Calculated properties

We ran r2SCAN on Ga6P5As (Cm) and found that its orientationally averaged effective hole mass (harmonic average) is 0.211 m_e.
We ran GFN1-xTB (tight binding) on 2H-AlP and found that its mean atomic volume is 21.5 Å³ per atom.